First-principles data

We ran TASK on r²SCAN geometries on SiGe (F-43m) at a substitutional Sb doping level of 3.7×10²⁰ cm⁻³ (Ge-site dopant fraction x = 1.56%) (ordered alloy, periodic array of neutral dopants, at the undoped r2SCAN lattice, no spin-orbit coupling) (remark: the same calculation in HSE06 missed its lab check) and found that its m*e,opt of the undoped host in the RBA at matched carrier density is 0.323 mₑ and its rigid-band unscreened plasma energy of the pristine host at equal electron density is 1.25 eV.

We ran LAK on r²SCAN+rVV10 geometries on hexagonal WSe₂ (2H, P63/mmc) with 12.5% Nb occupancy of the W site (2.0×10²¹ Nb atoms/cm³) (bulk layered crystal, periodic array of neutral dopants, at the undoped r2SCAN+rVV10 lattice, no spin-orbit coupling) (remark: the same calculation in HSE06 missed its lab check; the sampled k-points may miss some valleys) and found that its optical effective mass for the same hole doping modelled by a uniform neutralising background instead of dopants is 0.886 mₑ and its unscreened plasma energy of the pristine host with as many holes and a uniform compensating background charge is 1.77 eV.

When Si₃Ge (P-4m2) doped with 7.5×10²⁰ cm⁻³ phosphorus (2.08% of the Si sites) (ordered alloy, periodic array of neutral dopants, site beside 4 Si, at the undoped r2SCAN lattice, site symmetry -42m, no spin-orbit coupling) is calculated with HSE06 on r²SCAN geometries (remark: this method missed its lab check; another form is close in energy, and other methods may prefer it), the m*e,opt of the undoped host in the RBA at matched carrier density is 0.433 mₑ and the rigid-band unscreened plasma energy of the pristine host at equal electron density is 1.55 eV.

We ran DFT-r2SCAN on 3C-SiC (F-43m) with Te on 1.56% of the Si sites (7.6×10²⁰ cm⁻³) (periodic array of neutral dopants, at the undoped r2SCAN lattice, no spin-orbit coupling) (remark: the same calculation in HSE06 missed its lab check) and found that its m*e,opt of the undoped host in the RBA at matched carrier density is 0.372 mₑ and its rigid-band unscreened plasma energy of the pristine host at equal electron density is 2.37 eV.

We ran DFT-r2SCAN on Bi-doped SiGe (F-43m, 6.25% of Si sites substituted, 1.5×10²¹ cm⁻³) (ordered alloy, periodic array of neutral dopants, at the undoped r2SCAN lattice, no spin-orbit coupling) (remark: the same calculation in HSE06 missed its lab check; the sampled k-points may miss some valleys) and found that its optical effective mass for the same electron doping modelled by a uniform neutralising background instead of dopants is 0.392 mₑ and its bare plasma frequency ωp of the dopant-free host with equally many electrons in jellium is 2.27 eV.

We ran TASK on r²SCAN geometries on As-doped 4H-SiC (P6₃mc, 1.0×10²¹ cm⁻³, 2.08% of Si sites substituted) (periodic array of neutral dopants, site beside 4 C (quasi-cubic), at the undoped r2SCAN lattice, site symmetry 3m, no spin-orbit coupling) (remark: the same calculation in HSE06 missed its lab check; another form is close in energy, and other methods may prefer it) and found that its m*e,opt of the undoped host in the RBA at matched carrier density is 0.416 mₑ and its rigid-band unscreened plasma energy of the pristine host at equal electron density is 1.83 eV.

When Si₃Ge (P-4m2) containing 1.5×10²¹ As atoms/cm³ in place of 4.17% of the Si atoms (ordered alloy, periodic array of neutral dopants, site beside 2 Si and 2 Ge, at the undoped r2SCAN lattice, site symmetry mm2, no spin-orbit coupling) is calculated with DFT-r2SCAN (remark: the same calculation in HSE06 missed its lab check; another form is close in energy, and other methods may prefer it; the sampled k-points may miss some valleys), the optical effective mass for the same electron doping modelled by a uniform neutralising background instead of dopants is 0.461 mₑ and the bare plasma frequency ωp of the dopant-free host with equally many electrons in jellium is 2.12 eV.

We ran r²SCAN on r²SCAN+rVV10 geometries on 2H-MoSe2 (P63/mmc) with Re on 12.5% of the Mo sites (2.0×10²¹ cm⁻³) (bulk layered crystal, periodic array of neutral dopants, at the undoped r2SCAN+rVV10 lattice, no spin-orbit coupling) (remark: the same calculation in HSE06 missed its lab check; the sampled k-points may miss some valleys) and found that its optical effective mass for the same electron doping modelled by a uniform neutralising background instead of dopants is 0.773 mₑ and its bare plasma frequency ωp of the dopant-free host with equally many electrons in jellium is 1.90 eV.

When heavily boron-doped 3C-SiC (F-43m) with 0.926% silicon-site substitution (4.5×10²⁰ cm⁻³) (periodic array of neutral dopants, at the undoped r2SCAN lattice, no spin-orbit coupling) is calculated with LAK on r²SCAN geometries (remark: the same calculation in HSE06 missed its lab check), the m_opt (pristine host, rigid-band model, equal hole density) is 0.686 mₑ and the unscreened plasma energy of the undoped host in the rigid-band approximation at the same hole concentration is 0.949 eV.

When Si3Ge (P-4m2) with Ga on 2.08% of the Si sites (7.5×10²⁰ cm⁻³) (ordered alloy, periodic array of neutral dopants, site beside 2 Si and 2 Ge, at the undoped r2SCAN lattice, site symmetry mm2, no spin-orbit coupling) is calculated with TASK on r²SCAN geometries (remark: the same calculation in HSE06 missed its lab check; another form is close in energy, and other methods may prefer it), the m_opt (pristine host, rigid-band model, equal hole density) is 0.315 mₑ and the unscreened plasma energy of the undoped host in the rigid-band approximation at the same hole concentration is 1.82 eV.

When Si₃Ge (P-4m2) doped with 2.5×10²⁰ cm⁻³ phosphorus (2.08% of the Ge sites) (ordered alloy, periodic array of neutral dopants, at the undoped r2SCAN lattice, no spin-orbit coupling) is calculated with DFT-r2SCAN (remark: the same calculation in HSE06 missed its lab check; the sampled k-points may miss some valleys), the optical effective mass for the same electron doping modelled by a uniform neutralising background instead of dopants is 0.436 mₑ and the bare plasma frequency ωp of the dopant-free host with equally many electrons in jellium is 0.892 eV.

When Si₃Ge (P-4m2) doped with 3.8×10²⁰ cm⁻³ phosphorus (3.12% of the Ge sites) (ordered alloy, periodic array of neutral dopants, at the undoped r2SCAN lattice, no spin-orbit coupling) is calculated with DFT-r2SCAN (remark: the same calculation in HSE06 missed its lab check; the sampled k-points may miss some valleys), the optical effective mass for the same electron doping modelled by a uniform neutralising background instead of dopants is 0.432 mₑ and the bare plasma frequency ωp of the dopant-free host with equally many electrons in jellium is 1.10 eV.

When 3C-SiC (F-43m) with As on 0.926% of the C sites (4.5×10²⁰ cm⁻³) (periodic array of neutral dopants, at the undoped r2SCAN lattice, no spin-orbit coupling) is calculated with TASK on r²SCAN geometries (remark: the same calculation in HSE06 missed its lab check), the m*e,opt of the undoped host in the RBA at matched carrier density is 0.308 mₑ and the rigid-band unscreened plasma energy of the pristine host at equal electron density is 1.42 eV.

When P-doped SiGe (F-43m, 6.25% of Si sites substituted, 1.5×10²¹ cm⁻³) (ordered alloy, periodic array of neutral dopants, at the undoped r2SCAN lattice, no spin-orbit coupling) is calculated with HSE06 on r²SCAN geometries (remark: this method missed its lab check), the m*e,opt of the undoped host in the RBA at matched carrier density is 0.380 mₑ and the rigid-band unscreened plasma energy of the pristine host at equal electron density is 2.31 eV.

When Si3Ge (P-4m2) with Bi on 6.25% of the Ge sites (7.5×10²⁰ cm⁻³) (ordered alloy, periodic array of neutral dopants, at the undoped r2SCAN lattice, no spin-orbit coupling) is calculated with TASK on r²SCAN geometries (remark: the same calculation in HSE06 missed its lab check), the m*e,opt of the undoped host in the RBA at matched carrier density is 0.433 mₑ and the rigid-band unscreened plasma energy of the pristine host at equal electron density is 1.55 eV.

When SiGe (F-43m) with Ga on 6.25% of the Ge sites (1.5×10²¹ cm⁻³) (ordered alloy, periodic array of neutral dopants, at the undoped r2SCAN lattice, no spin-orbit coupling) is calculated with TASK on r²SCAN geometries (remark: the same calculation in HSE06 missed its lab check), the m_opt (pristine host, rigid-band model, equal hole density) is 0.321 mₑ and the unscreened plasma energy of the undoped host in the rigid-band approximation at the same hole concentration is 2.51 eV.

When SiGe (F-43m) with Al on 1.56% of the Ge sites (3.7×10²⁰ cm⁻³) (ordered alloy, periodic array of neutral dopants, at the undoped r2SCAN lattice, no spin-orbit coupling) is calculated with DFT-r2SCAN (remark: the same calculation in HSE06 missed its lab check), the m_opt (pristine host, rigid-band model, equal hole density) is 0.298 mₑ and the unscreened plasma energy of the undoped host in the rigid-band approximation at the same hole concentration is 1.30 eV.

We ran TASK on r²SCAN geometries on 3C-SiC (F-43m) with Al on 0.926% of the Si sites (4.5×10²⁰ cm⁻³) (periodic array of neutral dopants, at the undoped r2SCAN lattice, no spin-orbit coupling) (remark: the same calculation in HSE06 missed its lab check) and found that its m_opt (pristine host, rigid-band model, equal hole density) is 0.649 mₑ and its unscreened plasma energy of the undoped host in the rigid-band approximation at the same hole concentration is 0.976 eV.

We ran r²SCAN on r²SCAN+rVV10 geometries on 2H-WSe₂ (space group P63/mmc) with Ta replacing 3.12% of the W atoms (5.0×10²⁰ cm⁻³) (bulk layered crystal, periodic array of neutral dopants, at the undoped r2SCAN+rVV10 lattice, no spin-orbit coupling) (remark: the same calculation in HSE06 missed its lab check; the sampled k-points may miss some valleys) and found that its optical effective mass for the same hole doping modelled by a uniform neutralising background instead of dopants is 0.889 mₑ and its unscreened plasma energy of the pristine host with as many holes and a uniform compensating background charge is 0.884 eV.

When 2H-WS2 (P63/mmc) with As on 1% of the S sites (3.7×10²⁰ cm⁻³) (bulk layered crystal, periodic array of neutral dopants, at the undoped r2SCAN+rVV10 lattice, no spin-orbit coupling) is calculated with TASK on r²SCAN+rVV10 geometries (remark: the same calculation in HSE06 missed its lab check), the m_opt (pristine host, rigid-band model, equal hole density) is 0.686 mₑ and the unscreened plasma energy of the undoped host in the rigid-band approximation at the same hole concentration is 0.860 eV.

When Si3Ge (P-4m2) with P on 1.56% of the Ge sites (1.9×10²⁰ cm⁻³) (ordered alloy, periodic array of neutral dopants, at the undoped r2SCAN lattice, no spin-orbit coupling) is calculated with TASK on r²SCAN geometries (remark: the same calculation in HSE06 missed its lab check), the m*e,opt of the undoped host in the RBA at matched carrier density is 0.446 mₑ and the rigid-band unscreened plasma energy of the pristine host at equal electron density is 0.763 eV.

When 2H-MoSe₂ (space group P63/mmc) with As replacing 2.08% of the Se atoms (6.7×10²⁰ cm⁻³) (bulk layered crystal, periodic array of neutral dopants, at the undoped r2SCAN+rVV10 lattice, no spin-orbit coupling) is calculated with LAK on r²SCAN+rVV10 geometries (remark: the same calculation in HSE06 missed its lab check), the m_opt (pristine host, rigid-band model, equal hole density) is 0.992 mₑ and the unscreened plasma energy of the undoped host in the rigid-band approximation at the same hole concentration is 0.967 eV.

We ran TASK on r²SCAN geometries on Si₃Ge (P-4m2) doped with 7.5×10²⁰ cm⁻³ phosphorus (6.25% of the Ge sites) (ordered alloy, periodic array of neutral dopants, at the undoped r2SCAN lattice, no spin-orbit coupling) (remark: the same calculation in HSE06 missed its lab check) and found that its m*e,opt of the undoped host in the RBA at matched carrier density is 0.433 mₑ and its rigid-band unscreened plasma energy of the pristine host at equal electron density is 1.55 eV.

We ran LAK on r²SCAN geometries on Si₃Ge (P-4m2) containing 1.5×10²¹ Al atoms/cm³ in place of 4.17% of the Si atoms (ordered alloy, periodic array of neutral dopants, site beside 2 Si and 2 Ge, at the undoped r2SCAN lattice, site symmetry mm2, no spin-orbit coupling) (remark: the same calculation in HSE06 missed its lab check; another form is close in energy, and other methods may prefer it) and found that its m_opt (pristine host, rigid-band model, equal hole density) is 0.389 mₑ and its unscreened plasma energy of the undoped host in the rigid-band approximation at the same hole concentration is 2.31 eV.